When the recoil ejection of MoBr from the surface of initially bare Mo(110), then modified (added Br: 3.6 per nm²) (kick along the outward normal to the group MoBr as a whole with ligands that it shared with its neighbours, which has 10 Mo-Mo and 2 Br-Mo bonds to the surface and whose Mo lies 2.07 Å below the highest atom, 0.84 nm² cell at 0 K, one trajectory after a recoil of 9.744 eV) is calculated with r2SCAN molecular dynamics, the E<sub>kin</sub>,⊥(MoBr) at t = 16.39 fs is 8.65 eV, the E<sub>kin</sub>,⊥(MoBr) at t = 34.19 fs is 6.86 eV, the E<sub>kin</sub>,⊥(MoBr) at t = 53.6 fs is 5.26 eV, the E<sub>kin</sub>,⊥(MoBr) at t = 75.13 fs is 4.08 eV, the E<sub>kin</sub>,⊥(MoBr) at t = 99.18 fs is 3.01 eV and the E<sub>kin</sub>,⊥(MoBr) at t = 130.12 fs is 1.95 eV.